Simulation summary

| compound | system | functional | remark | result |
|---|---|---|---|---|
| bare (0001)-oriented ruthenium surface | W atom (bonded to 6 F, and to Ru of the surface) of intact adsorbed WF6, adsorbate coverage of 0.99 per nm² | PBEsol ΔSCF on r2SCAN+rVV10 geometries | its lab check passed, but had no case like this; its calibration, in a metal, may not carry over; less sure for a transition metal in a compound | binding energy of the W 4f7/2 photoemission line (zero at the Fermi level, calibrated using one measured line) 33.87 eV |
| SiH3CH3 adsorbed on Ni/Si-terminated NiSi(010) (axes b < a < c) | - | r2SCAN+rVV10//rev-vdW-DF2 | the same calculation in rev-vdW-DF2 missed its lab check | adsorption energy E_ads (negative = bound) -1.07 eV; energy of formation from CH4(g), SiH4(g) and H2(g) -0.81 eV |